Calculated properties

r²SCAN ΔSCF on r²SCAN+rVV10 geometries gives an O atom (in C4FeO4; bonded to C, and to Hf of the surface; one of 2 alike) of the adsorbed product of the step Fe(CO)5 → Fe(CO)4* + CO on hydroxylated m-HfO2(-111) with terminal and bridging OH coverages of 2.3 and 2.3 nm⁻² (at a coverage of 0.76/nm²) (remark: not checked against measurements; the product may have lower forms; less sure, as electrons probably drifted into a level that the hole pulls down) an O 1s CLS relative to gas-phase Fe(CO)5 (O bonded to C, averaged over 5 atoms) of -1.48 eV and a core-hole screening (final-state) term of the O 1s shift relative to O bonded to C in gaseous Fe(CO)5, a 5-atom average of -1.34 eV.

PBEsol on r²SCAN geometries gives Al on Ti's site (1.0 Å outside the electrode's outer plane; nearest its centre are Al at 0.0 Å, O at 1.7 Å and O at 1.8 Å) in a stack of monoclinic ZrO2(010) sandwiched between TiN(001) electrodes with an excess of 5.5 O atoms/nm² (remark: atoms' shifts narrowly missed their lab check; one small model of the interface; atoms move off their sites) a defect-induced initial-state N 1s binding-energy shift averaged over 2 atoms 3.4 Å from the defect center (lower-valued of 2 site types at that distance) of -0.36 eV and a defect-induced N 1s BE shift without final-state effects (one atom 3.4 Å from the defect center, higher signed value of the 2 site types there) of -0.26 eV.

GGA-PBEsol gives Cl randomly substituted for Si in cubic RuSi in Pm-3m (12% of Si sites, equivalent to 6.1 per 100 total lattice sites) a density of 8.53 g/cm³ and a volume dilatation referred to a perfect lattice of as many sites (uncertain by no less than 0.5 percentage points) of 2.3 %.

HSE predicts that the complex formed by a substitutional beryllium impurity at the gallium site and a substitutional oxygen impurity at the arsenic site (Be(Ga)–O(As)) in cubic GaAs (charge -1, spin 1/2, about Cs symmetry, nucleus: O with 1 Be at 1.62 Å and 2 Ga at 2.02 Å, part of the defect, 3.08 Å from the atom with the most spin) (remark: this charge is never the stable one) has an integrated p spin density inside the atomic PAW sphere of 0.033 electrons.

binary-encounter-Bethe (BEB) theory on G0W0 levels//ωB97X-D3(BJ) predicts that gaseous GaMe3(NCMe) (name: (acetonitrile)trimethylgallium) (remark: not checked against measurements) has an electron energy at the peak of the ionisation cross section of 73 eV.

DD-RSH-CAM gives interstitial Pd in HfZrO4 in P21 (an ordered alloy) (remark: a lower state may be missing; this method missed its lab check on levels) a no-phonon line energy for electron trapping by the defect in charge state +2 of 3.66 eV, a relaxation energy E_rel (electron capture, initial charge +2) of 1.43 eV, a mean phonon energy ħω for electron capture at q = +2 of 75 meV, a S (Huang–Rhys, lower bound) for e⁻ capture at q = +2 of 18.9, a classical barrier for electron capture by multiphonon emission at a center of charge +2 of 0.87 eV and a photoluminescence peak energy for radiative recombination of a conduction-band electron with the defect in charge state +2 of 2.23 eV.

r²SCAN predicts that Y2O3 in Ia-3 (bixbyite-type structure, in shear on (011) along [100], other stresses relaxed) (remark: not checked against measurements; earlier instabilities weren't tested) has an engineering shear strain at peak shear stress of 22.8 %.

r²SCAN ΔSCF on HSE06 geometries predicts that an O atom (bonded to 1 N at 1.31 Å and 2 In at 2.26 to 2.34 Å; bonded to the added N; 1.7 Å into the amorphous In2O3 from the interface) at an O vacancy with 2 N in place of 2 O beside it (charge +5; spin moment 1 μB; 0.7 Å into the amorphous In2O3 from the interface) in a stack of amorphous In2O3 with an amorphous HfO2 overlayer (remark: atoms' shifts narrowly missed their lab check; one small model of the interface; the mean of any spin-split line; includes a wider rearrangement of the stack; an unsure alignment; atoms move off their sites; the defect has rebonded away from its first site) has an O 1s core-level shift relative to the same atom in the defect-free structure of 1.89 eV.

RPBE on rescaled rev-vdW-DF2 geometries gives indium replacing one titanium atom 2.8 Å below the C54 TiSi2(131) surface terminated by silicon and titanium (indexed with a < b < c) (remark: the same calculation in rev-vdW-DF2 missed its lab check on pure metals) a substitutional incorporation energy (In source: gaseous InH3 minus 3/2 H2, Ti sink: crystalline Ti) of 2.18 eV and an energy of segregation from the corresponding site 4.6 Å deep to this site (negative if favorable) of 0.14 eV.

HSE06 on r²SCAN geometries predicts that an O atom (bonded to 1 In and 2 Ga at 1.87 to 2.14 Å) in amorphous indium-gallium oxide (1:2 In:Ga) (no defects, quench #8) (remark: such values missed their lab check; a learned potential made the glass) has a ¹⁷O quadrupolar coupling constant C_Q of 2.96 MHz.

r²SCAN on HSE06 geometries gives a substitutional cobalt impurity (Co(C)) in diamond (C) (charge 0, spin 1/2, about C2v symmetry, nucleus: C with 4 C at 1.52 to 1.55 Å, 3.91 Å from the atom with the most spin, mean of 2 alike) a spin-up minus spin-down electron count in the atom's Voronoi cell of 0.025 electrons.

r²SCAN gives Cl substituting for Al at the Σ5 (310)[001] symmetric tilt grain boundary in CsCl-type RhAl (substituting on the most compressed Al site, one solute atom per 0.84 nm²) (remark: not checked against measurements) an energy change on moving the solute from a substitutional site in bulk RhAl to the segregation site of 0.38 eV.

HSE06 on r²SCAN+rVV10 geometries gives wurtzite-structure Al0.75Sc0.25N containing 8.33 at.% calcium and 8.33 at.% zirconium relative to total cations (σ = 0, Al28Sc12Zr4Ca4N48 SQS (one configuration), lowest path found for P reversal of 48 f.u., no constraint on the path) (remark: not checked against measurements) a polarisation switching barrier of 47.4 meV per formula unit.

LDA gives polar orthorhombic (Pca21) ZrO2 with Sn on 6.25% of the cation sites ((001) film at +2% biaxial strain, one quasi-random Zr30Sn2O64 cell, single domain, axis 1 the long one and 3 along the polarization as counted from fluorite) (remark: not checked against measurements) a C44 of 81 GPa, a C55 of 70 GPa and a C66 of 104 GPa.

r²SCAN on HSE06 geometries gives C on N's site next to Si on B's site in h-BN in P63/mmc (at the measured lattice, charge +1, spin 1/2, about Cs symmetry, nucleus: Si with 3 N at 1.67 to 1.94 Å and 1 C at 1.74 Å, part of the defect, 1.74 Å from the atom with the most spin) a spin-up minus spin-down electron count in the atom's Voronoi cell of 0.021 electrons.

HSE06 band edges on the r²SCAN+rVV10 line-up predicts that a short-circuited TiN(111)/Hf0.5Zr0.5O2(001)/TiN(111) capacitor with a polar Pca2_1 film and Ti-terminated electrodes (8 cation planes thick, ordered alloy, at +1% biaxial strain, rock-salt TiN strained to fit the film, abrupt single-domain model, polarization counted from cubic fluorite) (remark: this method missed its lab check) has a Φn (P pointing away from the interface) of 1.23 eV, a Schottky barrier for electrons ΦBn (P toward the contact) of 1.12 eV, a hole barrier Φh at the interface with negative bound polarization charge of 4.54 eV and a φBp at the interface where P points from the film into the electrode of 4.65 eV.

RPBE on r²SCAN geometries predicts that antimony in an interstitial position (Sb(i)) in cubic NiSi2 in Fm-3m (remark: not checked against measurements; it pushes an atom of Si off its site) has a heat of solution of Sb from bulk antimony of 5.21 eV.

r²SCAN predicts that the complex formed by a substitutional lithium impurity at the aluminum site and hydrogen in an interstitial position (Li(Al)–H(i)) in 2H-AlN (charge -1, C3v symmetry, atom: the defect's Li, with 1 H, 4 N and 3 Al as neighbours) has a highest single-atom vibrational wavenumber with all other atoms frozen of 586 cm^-1, a ν̃_E (intermediate-stiffness axis, all other atoms fixed) of 579 cm^-1 and an Einstein wavenumber along the softest principal axis (all other atoms fixed) of 445 cm^-1.

HSE06 ΔSCF predicts that a Si atom (bonded to 1 O at 1.62 Å, 1 F at 1.64 Å and 2 Si at 2.34 to 2.38 Å; bonded to the added F; 0.4 Å into the Si0.75Ge0.25 from the Si0.75Ge0.25/SiO2 interface at the channel's upper face) at an O vacancy with added 2 F (charge 0; 0.2 Å into the Si0.75Ge0.25 from the Si0.75Ge0.25/SiO2 interface at the channel's upper face) in a stack of HfO2/SiO2 bilayer on (001)-oriented Si0.75Ge0.25 epitaxially strained to the Si lattice (remark: atoms' shifts narrowly missed their lab check; one small model of the interface; the alloy is an ordered stand-in; the frozen core made Si's shifts 12% too large in test molecules) has a Si 2p XPS chemical shift relative to the average binding energy inside defect-free Si0.75Ge0.25 of 2.26 eV.

PBEsol ΔSCF on HSE06 geometries gives an added N atom (bonded to 3 Si at 1.83 to 1.85 Å; 1.8 Å into the Si from the interface) at a Si dangling bond (backed by three Si) with N in place of the Si (charge 0; 1.8 Å into the Si from the interface) in a stack of nitrided SiO2 on Si(001) (remark: atoms' shifts narrowly missed their lab check; one small model of the interface) a N 1s BE (vs. Si VBM, calibrated to one measured peak) of 397.64 eV.

HSE predicts that Cl on O's site in amorphous In-Ga oxide (In:Ga = 1:5) (Fermi level at the conduction band minimum, against ½Cl2 and ½O2) (remark: a learned potential made the glass; not checked against measurements; some of its traps are shallow in r2SCAN, and may ionise in a larger cell) has a standard deviation of the formation energy over sites, charge state -1 of 0.60 eV.

r²SCAN gives a Zn atom (bonded to 4 O; 2.60 Å from the defect) at an O vacancy holding one H (charge -1; as H on metal; the missing O was bonded to 2 In and 2 Zn; nearest metals Zn at 1.9 Å, In at 1.9 Å, Zn at 2.1 Å, In at 2.4 Å and Zn at 2.7 Å) in amorphous indium-zinc oxide (1:3 In:Zn) (remark: such values missed their lab check; a learned potential made the glass; it may ionize in a larger cell; metals trap two of the electrons, and in HSE06 such forms are almost never as stable as charge +1) a zinc-67 quadrupolar coupling C_Q of -16.0 MHz and an electric-field-gradient (EFG) asymmetry η of 0.82.

r²SCAN+rVV10 predicts that the (110) surface of rock salt (Fm-3m) ZnO (bare, termination with the lowest surface energy found) (remark: not checked against measurements) has a surface free energy of 2.02 J/m².

HSE06 ΔSCF on r²SCAN geometries gives an In atom (neighbours O at 2.18, 2.19, 2.22, 2.23 and 2.37 Å; H at 1.76 Å; nearest metal Ga at 3.11 Å; 1.76 Å from the defect) at interstitial H (charge -1; as H on metal; nearest metals In at 1.8 Å, Ga at 2.9 Å, Ga at 3.0 Å, Ga at 3.2 Å and Ga at 3.3 Å) in amorphous indium-gallium oxide (1:1 In:Ga) (remark: not checked against measurements; a learned potential made the glass; usually not the lowest form at this charge; without the cell's charged background, about 0.2 eV higher per unit of positive charge) a XPS chemical shift ΔEb of the In 3d level relative to its mean in the defect-free film of -0.74 eV.